transition-state theory on RPBE//r2SCAN+rVV10 run on SiO2(101) surface (α-cristobalite) bearing 4.9 OH/nm² as single silanols, reaction O-H* + SiH4 → O-SiH3* + H2 (first ligand exchange), 1.63 nm² surface cell (remark: r2SCAN+rVV10 missed its lab check on barriers) finished: log10 of the rate of crossing the barrier in s⁻¹ (from the gas at 1 Torr, per free site, 100 °C) = -21.6, log10 of the rate of crossing the barrier in s⁻¹ (from the gas at 1 Torr, per free site, 200 °C) = -16.5, log10 of the rate of crossing the barrier in s⁻¹ (from the gas at 1 Torr, per free site, 300 °C) = -13.2, log10 of the rate of crossing the barrier in s⁻¹ (from the gas at 1 Torr, per free site, 400 °C) = -10.9
r2SCAN with semicore states run on InGaZnO4 (amorphous, low density, 4.75 g/cm³), Zn atom (bonded to 4 O at 1.89 to 2.05 Å), undefected host, quenched structure no. 1 (remark: such values missed their lab check; a learned potential made the glass) finished: quadrupole coupling C_Q of ⁶⁷Zn = 24.4 MHz
HSE06 at r2SCAN's lattice run on monoclinic hafnium oxide, point defect S_O, C1-symmetric defect at the 3-fold O site, q = 0 finished: mean distance from S to 2 Hf neighbours (for the defect's S) = 2.365 Å